Calculated properties

[r2SCAN+U] NaSmCoWO6 (space group P2_1, #4): elastic stiffness constant C11 = 226 GPa, elastic stiffness constant C12 = 104 GPa, elastic stiffness constant C13 = 103 GPa, elastic stiffness constant C22 = 220 GPa, elastic stiffness constant C23 = 103 GPa, elastic stiffness constant C33 = 222 GPa